Simulation summary

1. gaseous RuOCl, name: chlorooxoruthenium: binary-encounter-Bethe (BEB) theory on G0W0 levels//ωB97X-D3(BJ) (remark: not checked against measurements; a ground state's spin is unsure) total cross section for ionization by electron impact at 70 eV 10.5 Å², total cross section for ionization by electron impact at 100 eV 10.4 Å², total cross section for ionization by electron impact at 200 eV 8.49 Å², total cross section for ionization by electron impact at 500 eV 5.11 Å², total cross section for ionization by electron impact at 1000 eV 3.13 Å²
2. Y2O3(111) (bixbyite, fluorinated, bridging F at 3.1 nm⁻²), Mo atom (in ClMoO2; bonded to 2 O and Cl, and to O of the surface) of reacted MoO2Cl2 (split into ClMoO2 (on O and Y) and Cl (on Y)), θ = 0.52 nm⁻²: HSE06 ΔSCF on r2SCAN+rVV10 geometries (remark: its lab check passed, but had no case like this; its calibration, in a metal, may not carry over; other products may be lower; less sure, as electrons probably drifted into a level that the hole pulls down; functionals disagree widely; less sure for a transition metal in a compound) Mo 3d5/2 binding energy (referenced to the vacuum level of the adsorbate-free surface, calibrated to one measured line) 238.26 eV
3. amorphous InGaZnO4 surface with 6.9 OH groups per square nanometer, reaction OH* + H2O2 → OOH* + H2O (surface group's replacement), 1.16 nm² surface cell: rev-vdW-DF2//r2SCAN+rVV10 (remark: not checked against measurements; one patch of a glass that a learned potential made) reactant Ead (negative for exothermic adsorption) -1.11 eV, reaction energy with reactants and products at infinite separation -0.02 eV, reaction energy from separated reactants to separated products at the most favorable site found -0.24 eV, reaction energy from isolated reactants to adsorbed products (before desorption) -0.80 eV, gaseous product desorption energy 0.78 eV
4. Al(N(CH3)2)(EtCp) adsorbed on Al/Ru-terminated RuAl(110): RPBE//rev-vdW-DF2 (remark: the same calculation in rev-vdW-DF2 missed its lab check; an adsorbate's ring lies on the surface, and has nearly left its metal; some starts fell apart, so it may be short-lived) reaction energy to form it from solid aluminum and gaseous CH4, NH3 and H2 9.32 eV
5. amorphous In-Ga-Zn oxide (In:Ga:Zn = 10:1:1), O atom (bonded to 3 In; 3.80 Å from the defect) at an O vacancy holding one H (charge +1; as H on metal; the missing O was bonded to 1 In, 1 Ga and 1 Zn; nearest metals Ga at 1.8 Å, Zn at 2.0 Å, In at 2.2 Å, In at 3.3 Å and In at 3.7 Å): HSE06 on r2SCAN geometries (remark: such values missed their lab check; a learned potential made the glass; the structure isn't a minimum in HSE06) C_Q(¹⁷O) 4.77 MHz
6. Au (space group Fm-3m, No. 225), neutral monovacancy (VAu): r2SCAN (remark: not checked against measurements) E_form 0.43 eV
7. an As dangling bond (backed by two Ga and one As) near the interface of Al2O3 on As-terminated GaAs(001), 1.2 Å into the GaAs from interface 1, the upper As-terminated (001) face of GaAs against Al2O3, total charge 0, reaction: As• + H2O → As-OH + H: r2SCAN+rVV10 + transition-state theory with a kT/h prefactor (remark: one path at one site in one model; the released atom ends up bonded, not free; not checked against measurements) log10 of the zero-point-energy-corrected forward reaction frequency in Hz (s⁻¹) at 125 °C 4.4, log10 of the zero-point-energy-corrected forward reaction frequency in Hz (s⁻¹) at 400 °C 8.1, base-10 logarithm of the reverse rate constant (s⁻¹) including zero-point energy at 125 °C 1.8, base-10 logarithm of the reverse rate constant (s⁻¹) including zero-point energy at 400 °C 6.6
8. pristine (100) facet of Cu, ordered monolayer of the phosphonic acid C11H26NO3P (R-PO(OH)2 → RPO3H* + ½ H2, R = 11-aminoundecyl), surface density 3.94 molecules per nm², 1 in each cell: r2SCAN+rVV10 on rev-vdW-DF2 geometries (remark: not checked against measurements) ΔE_rxn per molecule (vs uncoated surface + gas, negative if favourable) -2.88 eV, φ (uncoated substrate) 4.69 eV
9. GaN, As–F complex (As_N–F_i), charge 0, spin 1/2, about Cs symmetry, nucleus: Ga with 3 N at 1.93 to 1.94 Å and 1 As at 2.30 Å, 2.3 Å from the atom with the most spin, mean of 2 alike: HSE06 (remark: this charge is never the stable one; the isotropic part lacks core polarization) ⁶⁹Ga A-tensor eigenvalue of least magnitude -10.7 MHz, ⁶⁹Ga A-tensor eigenvalue of intermediate magnitude -17.1 MHz, largest-magnitude principal value of the ⁶⁹Ga hyperfine tensor -18.0 MHz
10. bond scission of adsorbed Mo(CH2CHCHCH2)3 that gives Mo(CH2CHCHCH2)2(CH2CHCHCH)* and H* on molybdenum (110): rev-vdW-DF2 (remark: this method missed its lab check) barrier height from the adsorbed reactant to the transition state 0.19 eV, ETS relative to the gas-phase reactant -6.45 eV
11. aqueous oxidation of the Si-Sb bond of SiH2(OH)-SbH2 (a cluster model of antimony-doped silicon) by ClO⁻, 3 further explicit waters, etchant at 1 mol/L, a second alternative to the lowest path found, multistep oxidation: LC-ωPBE-D3(BJ)/SMD//B3LYP-D4 (remark: this method missed its lab check; only the oxidant's O transfer was searched, and its Cl transfer may be much faster) Gibbs free energy barrier at 25 °C (largest rise from the reactants or any preceding minimum) 40.6 kJ/mol
12. polar orthorhombic (Pca21) HfO2 with Al on 6.25% of the cation sites, Gd on 6.25% of the cation sites and compensating vacancies on 3.12% of the O sites, stress-free, one quasi-random Hf28Al2Gd2O62 cell, single domain, axis 1 the long one and 3 along the polarization as counted from fluorite: r2SCAN+rVV10 (remark: not checked against measurements; the polar phase is strongly distorted; uncertain, as one strain is very soft; functionals disagree widely) d33 -0.6 pm/V